DFT results

With LAK on r²SCAN geometries, we obtain for an O atom (bonded to 2 Ga and 1 Zn; 2.59 Å from the defect) at interstitial H (charge +1; as a hydroxyl; nearest metals Ga at 2.6 Å, Zn at 2.7 Å, In at 2.7 Å, In at 3.0 Å and In at 3.0 Å) in a-InGaZnO₄ (cooling rate 270 K/ps) (remark: such values missed their lab check; a learned potential made the glass; includes a lasting rearrangement of the glass) a NQCC C_Q for ¹⁷O of 4.61 MHz.

Calculations on La,Ti-codoped t-ZrO₂ (P42/nmc) with 6.25% La and 3.12% Ti on the cation sublattice and 1.56% of O sites vacant for charge compensation (zero pressure, one Zr₂₉La₂TiO₆₃ SQS) with DFT-HSE06 (remark: not checked against measurements; the tetragonal cell is distorted, and is tetragonal only on average) yield a theoretical VBM–CBM gap (counting any defect levels) of 5.4 eV.